Calculated properties

According to DFT-r2SCAN, a dilute Pb solute in YZr2N3 in I4/mmm has an enthalpy of solution of Pb of 3.46 eV, a heat of solution of lead at its solubility limit of 3.46 eV and a volume change per Pb solute atom of 10.9 Å³.

According to DFT-r2SCAN, a dilute Pb solute in τ-Co21Al2B6 has an enthalpy of solution of Pb of 1.58 eV, a heat of solution of lead at its solubility limit of 1.58 eV and a volume change per Pb solute atom of 8.1 Å³.